Simulation summary

| Formula | Space group | Method | Remark | Electron band mass [m₀] |
|---|---|---|---|---|
| NbO4Rb3 | #139 | TASK | doubtful | 0.51 |
| CsLiTe | P4/nmm | PBEsol | doubtful | 0.68 |
| sodium pentasulfide | #12 | HSE06 | - | 0.68 |
| HgMg3S3Se | R3m | PBEsol+D3(BJ) | - | 0.17 |